Task: estimate the PBEsol+DMFT result for tetragonal NiPt₃ in P4/mmm, tetragonal (remark: not the ground state).
Answer: largest lasting moment of a d shell in the paramagnet 0.327 μB, largest instantaneous moment of a d shell 1.061 μB and mass enhancement of the quasiparticles 1.297

Task: estimate the r2SCAN meta-GGA result for Hf2ZrTiO8 in P-42m (-0.5% biaxial strain in the (001) plane).
Answer: volume 11 Å³/atom

Q: What does HSE06 hybrid DFT give for rhombohedral C₃N₆Y₂ in R3̄c, rhombohedral?
A: The volume is 16 Å³/atom.

Task: estimate the HSE06 hybrid DFT result for rhombohedral Ba₂Br₆KNa in R3, rhombohedral.
Answer: density 3.365 g/cm³, mean distance to the nearest neighbour 3.107 Å, lattice constant a 8.075 Å, lattice constant c 21.40 Å and mean distance from the Na site to its 6 nearest neighbours 3.065 Å